First-principles data

A neutral Ca vacancy in CaMnNiP₂ [I4̄m2] (25 atoms per supercell) was studied in r2SCAN (remark: doubtful: it relaxed to a cell whose proportions differ from the given one's by over 8%), where its DOS within ~0.4 eV of E_F equals 0.458 states/eV per atom.